With DFT (r2SCAN), we obtain for a Ga atom (bonded to 4 O; 3.92 Å from the defect) at an O vacancy with one H 4.0 Å away (charge -1; as H on metal; the missing O was bonded to 1 In, 1 Ga and 1 Zn; the metals nearest to the vacant site are Ga at 1.4 Å, In at 1.7 Å, Zn at 2.2 Å, Zn at 3.3 Å and In at 3.5 Å) in amorphous InGaZnO4 (remark: such values missed their lab check; a learned potential made the glass; metals trap two of the electrons, and in HSE06 such forms are almost never as stable as charge +1) a ⁷¹Ga C_Q of 21.8 MHz and a η_Q of 0.16.

With DFT (r2SCAN), we obtain for a Ga atom (bonded to 5 O; to 6 O without the defect; 3.26 Å from the defect) at interstitial H (charge -1; as a hydroxyl; nearest metals Ga at 2.5 Å, Ga at 2.5 Å, Ga at 2.7 Å, Ga at 2.9 Å and Ga at 3.1 Å) in non-crystalline Ga2O3 (remark: such values missed their lab check; a learned potential made the glass; metals trap two of the electrons) a ⁷¹Ga C_Q of -6.6 MHz and a η_Q of 0.70.

With LAK on r²SCAN geometries, we obtain for a Ga atom (bonded to 4 O; 3.98 Å from the defect) at an O vacancy holding one H (charge +1; as H on metal; the missing O was bonded to 1 In and 2 Ga; nearest metals Ga at 1.8 Å, Ga at 1.9 Å, In at 2.4 Å, Ga at 3.2 Å and Ga at 3.5 Å) in amorphous 1:4:1 indium-gallium-zinc oxide (remark: such values missed their lab check; a learned potential made the glass) a ⁷¹Ga C_Q of -20.4 MHz.

Calculations on a Ga atom (bonded to 5 O at 1.83 to 2.06 Å) in amorphous 2:3:1 indium-gallium-zinc oxide (defect-free, quenched sample 3) with DFT (r2SCAN) (remark: such values missed their lab check; a learned potential made the glass) yield a ⁷¹Ga C_Q of 8.3 MHz and a η_Q of 0.65.

With DFT (r2SCAN), we obtain for a Ga atom (with a share of the trapped electrons; neighbours O at 1.86, 1.90 and 1.94 Å; nearest metal Ga at 2.48 Å; 3.92 Å from the defect) at interstitial H (charge -1; as a hydroxyl; nearest metals Ga at 2.4 Å, Ga at 2.5 Å, Ga at 2.5 Å, Ga at 2.7 Å and Ga at 2.9 Å) in amorphous gallium zinc oxide with an atomic Ga:Zn ratio of 5:1 (remark: such values missed their lab check; a learned potential made the glass; metals trap two of the electrons; includes a lasting rearrangement of the glass) a ⁷¹Ga C_Q of -24.9 MHz and a η_Q of 0.80.

Calculations on a Ga atom (bonded to 4 O; 3.61 Å from the defect) at an O vacancy holding two H (charge 0; as two H on metals; the missing O was bonded to 1 In and 2 Ga; nearest metals Ga at 2.0 Å, In at 2.0 Å, Ga at 2.4 Å, Ga at 3.0 Å and Ga at 3.2 Å) in amorphous indium gallium oxide with an atomic In:Ga ratio of 1:5 with LAK on r²SCAN geometries (remark: such values missed their lab check; a learned potential made the glass; the sign means little, as η is near 1) yield a ⁷¹Ga C_Q of 16.6 MHz.

Calculations on a Ga atom (bonded to 5 O; 3.36 Å from the defect) at an O vacancy (charge +2; the missing O was bonded to 2 In and 1 Ga; nearest metals Ga at 2.0 Å, In at 2.1 Å, In at 2.5 Å, In at 3.0 Å and In at 3.2 Å) in amorphous indium gallium oxide with an atomic In:Ga ratio of 1:2 with HSE06 on r²SCAN geometries (remark: such values missed their lab check; a learned potential made the glass) yield a ⁷¹Ga C_Q of 25.9 MHz.

Calculations on a Ga atom (bonded to 4 O; 3.35 Å from the defect) at interstitial H (charge -1; as a hydroxyl; nearest metals Zn at 2.3 Å, Ga at 2.4 Å, Ga at 2.5 Å, Zn at 2.6 Å and Ga at 3.3 Å) in amorphous Ga-Zn oxide (Ga:Zn = 2:1) with LAK on r²SCAN geometries (remark: such values missed their lab check; a learned potential made the glass; it may ionize in a larger cell; metals trap two of the electrons) yield a ⁷¹Ga C_Q of -14.3 MHz.